DFT results

Calculations on Ge2Ga2Se5 (space group P-3m1, No. 164) with rVV10 yield a ρ_calc of 5.401 g/cm3, an average nearest-neighbor distance ⟨dNN⟩ of 2.694 Å, an a-axis lattice constant of 3.902 Å, a c-axis lattice parameter of 15.85 Å and a first-shell ⟨d⟩ at the Se site of 2.776 Å.
With DFT-PBE, we obtain for Ni2CoPd (space group P4/mmm) a ρ_calc of 9.707 g/cm3, an average nearest-neighbor distance ⟨dNN⟩ of 2.500 Å, an a-axis lattice constant of 2.599 Å, a c-axis lattice parameter of 7.162 Å and an average Ni-site bond length (13 nearest neighbors) of 2.633 Å.
With r²SCAN+D3(BJ), we obtain for ordered PtS0.5Se1.5 (space group Pm, No. 6) (Pm site ordering, fraction of unlike pairs = 42%) a ρ_calc of 8.904 g/cm3 and an average nearest-neighbor distance ⟨dNN⟩ of 2.455 Å.
Calculations on gamma-TiAl (space group P4/mmm) with DFT-r2SCAN yield a ρ_calc of 3.871 g/cm3, an average nearest-neighbor distance ⟨dNN⟩ of 2.815 Å, an a-axis lattice constant of 2.815 Å, a c-axis lattice parameter of 4.053 Å and an average Al-site bond length (12 nearest neighbors) of 2.832 Å. Measurements on TiAl (tetragonal P4/mmm) find a = 2.826, c = 4.074 Å (phase in multiphase Dy-doped Ti-Al alloy, XRD Rietveld refinement). Measurements on TiAl (γ, tetragonal, P4/mmm) find a density of 3.84 g/cm³.